Calculated properties

compound	symmetry	theory	remark	result
TiMnCoNiSb2	R3m	DFT-r2SCAN	-	density 7.56 g/cm³; energy above competing phases 46 meV/atom; cohesive energy 4.20 eV/atom; states at Fermi level 0.31 per eV per atom
Sr6Rh	Pnma	r2SCAN+D3	the magnetic order is undecided	largest atomic moment 0.05 μB; magnetisation 0.02 T; size of the spin polarisation at Fermi level 1 %
ordered Hf0.5Ti0.5Au	P4mm	DFT-r2SCAN	-	shear modulus 66 GPa; Young's modulus 172 GPa
In9Se8	P-6m2	r2SCAN+rVV10	-	net moment 0.00 μB per atom
K2NiF4-type calcium orthogermanate	-	DFT-HSE06	-	calculated band gap 5.18 eV
CuCd15Ge15BiAs32	P-4	DFT-r2SCAN	-	net moment 0.00 μB per atom
Gd7Cu16ZnO32	P2	DFT-r2SCAN	-	shear modulus 58 GPa; Young's modulus 155 GPa
BaZnSe2	Pnma	r2SCAN+rVV10	-	volume 27.8 Å³ per atom